DFT results

Formula  Space group  Theory  Result  experimental value
GeSiB38As38  P1  HSE  ρ 5.20 g/cm^3; energy above the lowest-energy combination of other phases 44 meV/atom  -
Ca$_{4}$ZrN$_{3}$  #11  r²SCAN  ρ 3.10 g/cm^3; cohesive energy E$_{c}$ 4.69 eV/atom; density of states at the Fermi level 0.181 per eV per atom  -
AlH$_{2}$SBr$_{3}$  #4  r2SCAN+rVV10  ρ 3.01 g/cm^3; cohesive energy E$_{c}$ 3.10 eV/atom  AlH2SBr3 (P-3m1): density = 2.81 g/cm³ (X-ray density)
AlGe$_{2}$Si$_{2}$As  #156  r2SCAN+rVV10  ρ 3.86 g/cm^3; cohesive energy E$_{c}$ 4.25 eV/atom  -
ordered Cs$_{0.75}$Li$_{0.25}$SiAsTe  #160  r²SCAN  ρ 2.80 g/cm^3; energy above the lowest-energy combination of other phases 174 meV/atom; cohesive energy E$_{c}$ 3.13 eV/atom  -
Sr2Zr7O16  P-1  r²SCAN  ρ 5.63 g/cm^3; energy above the lowest-energy combination of other phases 58 meV/atom; cohesive energy E$_{c}$ 7.18 eV/atom  -
ordered Sr$_{0.25}$Ca$_{0.75}$Te  #221  r²SCAN  ρ 4.40 g/cm^3; energy above the lowest-energy combination of other phases 17 meV/atom; cohesive energy E$_{c}$ 4.08 eV/atom  -
Li$_{2}$CuSi  #216  r²SCAN  ρ 3.58 g/cm^3; cohesive energy E$_{c}$ 3.21 eV/atom; density of states at the Fermi level 0.25 per eV per atom  -
AcSn$_{3}$  #225  r²SCAN  ρ 7.98 g/cm^3; cohesive energy E$_{c}$ 3.83 eV/atom; density of states at the Fermi level 0.419 per eV per atom  -
MnP-type PdGe  #62  r²SCAN  ρ 9.21 g/cm^3; energy above the lowest-energy combination of other phases -27 meV/atom; cohesive energy E$_{c}$ 4.41 eV/atom; density of states at the Fermi level 0.25 per eV per atom  -
Sn$_{3}$SbO$_{8}$  #71  r²SCAN  ρ 6.73 g/cm^3; energy above the lowest-energy combination of other phases 76 meV/atom; cohesive energy E$_{c}$ 4.62 eV/atom; density of states at the Fermi level 0.12 per eV per atom  -
BeSnP$_{2}$  #115  r²SCAN  ρ 3.93 g/cm^3; cohesive energy E$_{c}$ 3.74 eV/atom  -
Cs$_{3}$CuO$_{3}$  #2  r2SCAN+U  ρ 5.32 g/cm^3  -
LiBa$_{2}$Sr$_{2}$CeCd$_{4}$As$_{7}$  #160  r²SCAN  ρ 5.63 g/cm^3; energy above the lowest-energy combination of other phases 33 meV/atom; cohesive energy E$_{c}$ 3.24 eV/atom  -
LiLuMo$_{3}$O$_{8}$  #186  r²SCAN  ρ 6.60 g/cm^3; energy above the lowest-energy combination of other phases -6 meV/atom; cohesive energy E$_{c}$ 5.99 eV/atom  -
CaZr(BO$_{3}$)$_{2}$  #148  r²SCAN  ρ 3.64 g/cm^3; energy above the lowest-energy combination of other phases 9 meV/atom; cohesive energy E$_{c}$ 6.89 eV/atom  -
MgVO$_{2}$  #166  r2SCAN+U  ρ 4.61 g/cm^3; energy above the lowest-energy combination of other phases -1 meV/atom  -
Mg$_{30}$ZnCrO$_{32}$  #123  r2SCAN+U  ρ 3.77 g/cm^3; energy above the lowest-energy combination of other phases 27 meV/atom  -
Zn$_{2}$ZrMo$_{4}$N$_{8}$  #13  r²SCAN  ρ 7.58 g/cm^3; energy above the lowest-energy combination of other phases -51 meV/atom; cohesive energy E$_{c}$ 5.38 eV/atom  -
VW  #65  GGA-PBEsol  ρ 13.71 g/cm^3; energy above the lowest-energy combination of other phases -1 meV/atom; density of states at the Fermi level 0.76 per eV per atom  -
ZnIrTe  F-43m  r2SCAN+rVV10  ρ 11.15 g/cm^3; energy above the lowest-energy combination of other phases 270 meV/atom; cohesive energy E$_{c}$ 4.01 eV/atom; density of states at the Fermi level 0.44 per eV per atom  -
OsAsSe  #14  r2SCAN+rVV10  ρ 10.69 g/cm^3; energy above the lowest-energy combination of other phases -60 meV/atom; cohesive energy E$_{c}$ 5.14 eV/atom  density = 10.77 g/cm³ (arsenopyrite type, 298 K, X-ray density)
LaGaAs2  Cmc21  r²SCAN  ρ 5.53 g/cm^3; energy above the lowest-energy combination of other phases 225 meV/atom; cohesive energy E$_{c}$ 4.05 eV/atom  -
KMo4O6  P4/mbm  r²SCAN  ρ 6.45 g/cm^3; energy above the lowest-energy combination of other phases -29 meV/atom; cohesive energy E$_{c}$ 5.59 eV/atom; density of states at the Fermi level 0.28 per eV per atom  -
YCu$_{3}$O$_{6}$  #15  r2SCAN+U  ρ 4.83 g/cm^3  -
LiCaMgAsTe  P3m1  r²SCAN  ρ 3.68 g/cm^3; energy above the lowest-energy combination of other phases 30 meV/atom; cohesive energy E$_{c}$ 3.38 eV/atom  -
Lu$_{4}$Cu$_{3}$ZnSn$_{4}$  #194  r²SCAN  ρ 9.23 g/cm^3; energy above the lowest-energy combination of other phases 11 meV/atom; cohesive energy E$_{c}$ 4.21 eV/atom; density of states at the Fermi level 0.14 per eV per atom  -
BaBi2O4  P-1  r2SCAN+rVV10  ρ 7.91 g/cm^3; energy above the lowest-energy combination of other phases 58 meV/atom; cohesive energy E$_{c}$ 4.49 eV/atom  -
B-Ta$_{2}$O$_{5}$  -  r²SCAN  ρ 8.75 g/cm^3; energy above the lowest-energy combination of other phases -112 meV/atom; cohesive energy E$_{c}$ 7.39 eV/atom  Ta2O5 (phase not stated): cohesive energy = 7.16 eV per atom (atomization enthalpy at 298 K, from measured heats, thermochemical cycle); Ta2O5 (rhombic): density = 8.2 g/cm³
CaBe$_{2}$P$_{2}$  #164  r²SCAN  ρ 2.49 g/cm^3; energy above the lowest-energy combination of other phases -121 meV/atom; cohesive energy E$_{c}$ 4.16 eV/atom  -
GaAlTiO$_{5}$  #38  r²SCAN  ρ 4.39 g/cm^3; energy above the lowest-energy combination of other phases 41 meV/atom; cohesive energy E$_{c}$ 6.06 eV/atom  -
KPb$_{2}$MgZnV$_{3}$O$_{12}$  #9  r2SCAN+U  ρ 5.31 g/cm^3; energy above the lowest-energy combination of other phases 30 meV/atom  -